DFT results

Compound; Space group; System; Method; Remark; Surface formation energy [J/m^2]
alpha-lithium aluminate; -; (112̄0) face, 14.0 Å film; DFT (PBEsol); -; 2.20
NiFe intermetallic; R3̄m, No. 166; (101̄0) face, 5.0 Å film; DFT (PBEsol); -; 2.63
CoFe intermetallic; Cmmm, No. 65; (100) face, 7.1 Å film; r2SCAN meta-GGA; doubtful: it includes the strain energy of another functional's geometry; 2.78
LaNbO₈Si₂; I4̄m2, No. 119; (100) face, 6.9 Å film; DFT (PBEsol); -; 0.49